When the 10 non-hydroxyl O atoms (those within 4 Å of the defect) at interstitial H (charge -1; as a hydroxyl; nearest metals Zn at 2.4 Å, Zn at 2.4 Å, Zn at 2.6 Å, Zn at 2.6 Å and Zn at 3.3 Å) in a-GaZnO (Ga:Zn = 1:5) is calculated with r2SCAN meta-GGA (remark: not checked against measurements; a learned potential made the glass; it may ionize in a larger cell; metals trap two of the electrons, and in HSE06 such forms are almost never as stable as charge +1; includes a lasting rearrangement of the glass; without the cell's charged background, about 0.2 eV higher per unit of positive charge), the initial-state ⟨EB(defect) − EB(no defect)⟩ for the O 1s level of the same atoms is -0.12 eV.
We ran r2SCAN meta-GGA on a Ga atom (bonded to 4 O; 3.36 Å from the defect) at an O vacancy holding two H (charge 0; as two H on metals; the missing O was bonded to 3 In and 1 Ga; nearest metals Ga at 1.7 Å, In at 2.1 Å, In at 2.3 Å, In at 2.6 Å and Zn at 3.4 Å) in InGaZnO₄ in the amorphous state (remark: such values missed their lab check; a learned potential made the glass) and found that its C_Q(⁷¹Ga) is 16.4 MHz and its EFG asymmetry parameter η is 0.69.
When the hcp Ru(0001) / Zr-terminated CuAl2-type Zr2Si(110) junction (listed from the bottom up, matched at 4:1 surface cells, strained by up to 1%, each crystal's close-packed rows turned from the last one's by 27°) is calculated with r2SCAN + Landauer transport (remark: this method missed its lab check on sharp joins of pure metals; an idealized interface), the area-normalized resistance is 4.83 fΩ m², the 1 − T̄ for electrons incident from the lower Ru (T̄ = mean transmission probability) is 91.2 %, the mean electron reflection probability, upper Zr₂Si side is 50.4 % and the Landauer conductance divided by cross-sectional area is 0.1467 ×10¹⁵ S/m².
When gaseous GeMeEt⁻ (doublet, anion of: ethyl(methyl)germanium) is calculated with ωB97X-D3(BJ), the r(Ge-C) (center to ligand) is 2.052 Å and the θ_C-Ge-C is 94 degrees.
When the face-centred cubic Rh(111) / F / face-centred cubic Rh(111) stack with F at 3.6 × 10¹⁴ cm⁻² (bottom-to-top order, close-packed directions parallel, both leads aligned) is calculated with r2SCAN meta-GGA (remark: an idealized interface), the mean Bader charge of the interlayer's F atoms is -0.64 e and the nearest-neighbor F-Rh distance (shortest) is 2.07 Å.
We ran r2SCAN+rVV10 on the reaction Si-Si + HF → Si-F + H-Si of one molecule with one Si-Si bond in Si₄₀O₇₀ model of amorphous SiOₓ with x = 1.75 (at one 2.29 Å bond picked for a low transition state, with the attacked Si bonded to 3 O and 1 Si, and the leaving Si to 3 O and 1 Si at angles of 100°, 109° and 120° to the bond, at the transition state) (remark: the glass is a bond-switching model; other bonds change too) and found that its net atomic charge on the attacked Si (Bader) is 3.10 e, its atoms-in-molecules (AIM) net charge of the leaving silicon is 2.96 e, its net Bader charge on the reacting molecule's F is -0.74 e and its net Bader charge on the transferring H is -0.49 e.
When slip by 1/2[1-10] on (110) in NZr (Fm3̄m) is calculated with r2SCAN meta-GGA (remark: not checked against measurements), the unstable stacking energy, atoms relaxed only perpendicular to the fault plane is 1407 mJ/m², the fraction of the full slip at which the generalized stacking fault energy peaks, relaxed only along the normal is 0.37 and the theoretical shear strength from the maximum slope of the γ-surface slip path, with relaxation only perpendicular to the slip plane is 22.46 GPa.
When the reaction SiH3SiHSiH3* → SiH3SiH* + SiH3* on Mo/Si-terminated tetragonal MoSi2(110) is calculated with harmonic transition-state theory on rev-vdW-DF2 (remark: this method missed its lab check on barriers), the log10 of the reverse rate constant in s⁻¹ at 300 °C, per site at unit coverages is 9.6.